DFT results

PBE0-D3(BJ)//ωB97X-D3(BJ) gives the gas-phase dissociative ionization e⁻ + SnCl3(NC4H8) → SnCl2(NC4H8) + Cl⁺ + 2 e⁻ (ligand: pyrrolidino) (remark: not checked against measurements) a thermodynamic threshold energy at 0 K of 16.04 eV. B2GP-PLYP-D3(BJ)//ωB97X-D3(BJ) predicts that the gas-phase ion-pair formation e⁻ + WO(NMe2) → WO⁺ + NMe2⁻ + e⁻ (remark: not checked against measurements) has a thermodynamic threshold energy at 0 K of 11.01 eV. B2GP-PLYP-D3(BJ)//ωB97X-D3(BJ) gives the gas-phase dissociative ionization e⁻ + Mo(EtCp)2H2 → Mo(EtCp)2H + H⁺ + 2 e⁻ (remark: not checked against measurements) a thermodynamic threshold energy at 0 K of 16.47 eV. PBE0-D3(BJ)//ωB97X-D3(BJ) gives the gas-phase dissociative ionization e⁻ + TiH3 → TiH2⁺ (rearranged) + H + 2 e⁻ (remark: not checked against measurements) a thermodynamic threshold energy at 0 K of 9.26 eV. B2GP-PLYP-D3(BJ)//ωB97X-D3(BJ) predicts that the gas-phase dissociative electron attachment e⁻ + 2-C4F6 → CF3CC⁻ + CF3 (parent molecule: hexafluoro-2-butyne) (remark: not checked against measurements) has a thermodynamic threshold energy at 0 K of 1.29 eV. CCSD(T)//ωB97X-D3(BJ) predicts that the gas-phase electron-impact dissociative ionization RuCl₂(CO)₂ + e⁻ → CO⁺ + RuCl₂(CO) + 2e⁻ (remark: not checked against measurements) has a thermodynamic threshold energy at 0 K of 15.60 eV. CCSD(T)//ωB97X-D3(BJ) predicts that Cl⁻ formation from gaseous NiCl(NH₂) by electron-induced ion-pair dissociation, leaving Ni(NH₂)⁺ (remark: not checked against measurements) has a thermodynamic threshold energy at 0 K of 8.31 eV. B2GP-PLYP-D3(BJ)//ωB97X-D3(BJ) gives the gas-phase dissociative electron attachment e⁻ + V(iPr)Cl3 → V(iPr)Cl2 + Cl⁻ (remark: not checked against measurements; spin-contaminated) a thermodynamic threshold energy at 0 K of -0.20 eV.